DFT results

Calculations on CdIn [Cmmm, #65] with PBE yield a lattice constant a of 4.451 Å, a lattice constant b of 14.08 Å, a lattice constant c of 4.785 Å, a density of 7.552 g/cm³, a mean distance to the nearest neighbour of 3.212 Å and a shortest distance between two atoms of 3.183 Å.

In experiments on CuTi (P4/nmm), a = 3.107, c = 5.919 Å (γ, B11). In experiments on CuTi (amorphous), the density is 6.25 g/cm³. Calculations on γ-CuTi [P4/nmm, #129] with PBE yield a lattice constant a of 3.127 Å, a lattice constant c of 5.924 Å, a density of 6.388 g/cm³, a mean distance to the nearest neighbour of 2.608 Å and a shortest distance between two atoms of 2.571 Å.

With PBE, we obtain for substitutional nitrogen on the oxygen site in CHf2O [R-3m, #166] (doped with 25% nitrogen) a lattice constant a of 3.254 Å, a lattice constant c of 16.02 Å, a mean distance from the doped site to its 6 nearest neighbours of 2.320 Å and a change in volume per atom of -0.511 %.

With PBEsol, we obtain for substitutional antimony on the sulfur site (next to 1 Be and 3 Zn) in BeMg2S5Zn2 [R3m, #160] (1 in every 20 substituted) a lattice constant a of 3.802 Å, a lattice constant c of 47.53 Å, a mean distance from the doped site to its 4 nearest neighbours of 2.481 Å and a change in volume per atom of 2.022 %.

Calculations on MoN4NbZr2 [Pmm2, #25] with LDA yield a lattice constant a of 3.005 Å, a lattice constant b of 5.463 Å and a lattice constant c of 5.210 Å.

Calculations on CdI2-type nickel dioxide ((0001) biaxial strain, ε∥ = -0.5%) with PBE+D3(BJ) yield a lattice constant a of 2.804 Å and a lattice constant c of 4.409 Å.

With r²SCAN, we obtain for Hf2O8TiZr [I-42m, #121] a lattice constant a of 5.010 Å and a lattice constant c of 10.41 Å.

With rVV10, we obtain for Br3Cl3Ru2 [Amm2, #38] a lattice constant a of 5.810 Å, a lattice constant b of 10.82 Å and a lattice constant c of 6.263 Å.

Calculations on B2CoFe [Pmn2_1, #31] with PBE yield a lattice constant a of 2.991 Å, a lattice constant b of 5.318 Å and a lattice constant c of 3.956 Å.

Calculations on substitutional arsenic on the sulfur site in alpha-manganese monosulfide (1 in every 16 substituted) with PBE (remark: not the ground state) yield a lattice constant a of 5.090 Å, a mean distance from the doped site to its 6 nearest neighbours of 2.572 Å and a change in volume per atom of -0.829 %.

Calculations on In2SSe [P-3m1, #164] with PBE+D3(BJ) yield a lattice constant a of 3.953 Å, a lattice constant c of 16.42 Å, a density of 5.094 g/cm³, a mean distance to the nearest neighbour of 2.595 Å and a mean spacing of the layers of 8.208 Å.

Calculations on substitutional tungsten on the titanium site (next to 6 N) in CNTi2 [R-3m, #166] (doped with 6.25% tungsten) with r²SCAN yield a lattice constant a of 3.034 Å, a lattice constant c of 29.76 Å, a mean distance from the doped site to its 6 nearest neighbours of 2.150 Å and a change in volume per atom of 0.320 %.

In the lab, Zn (P63/mmc) shows a = 2.66, c = 4.94 Å (hexagonal) and a density of 7.14 g/cm³ (hcp, 293 K). With PBEsol, we obtain for hexagonal close-packed zinc a lattice constant a of 2.607 Å, a density of 7.644 g/cm³, a mean distance to the nearest neighbour of 2.607 Å and a mean distance from Zn to its 12 nearest neighbours of 2.725 Å.

Calculations on substitutional barium on the cesium site in CsTaTe3 [P6_3/mmc, #194] (1 in every 6 substituted) with r²SCAN (remark: doubtful: the cells may differ in a second way, such as a distortion that only some of them made, so their differences needn't come from the stated change) yield a lattice constant a of 8.109 Å, a lattice constant c of 6.399 Å, a mean distance from the doped site to its 12 nearest neighbours of 3.926 Å and a change in volume per atom of -2.672 %.

With PBE, we obtain for cubic perovskite rubidium tin iodide a lattice constant a of 6.257 Å, a density of 3.964 g/cm³, a mean distance to the nearest neighbour of 3.388 Å and a mean distance from Rb to its 12 nearest neighbours of 4.425 Å.

Calculations on B2GaN3 [Imm2, #44] with r²SCAN yield a lattice constant a of 2.734 Å, a lattice constant b of 8.245 Å, a lattice constant c of 3.972 Å, a density of 4.947 g/cm³, a mean distance to the nearest neighbour of 1.623 Å and a shortest distance between two atoms of 1.564 Å.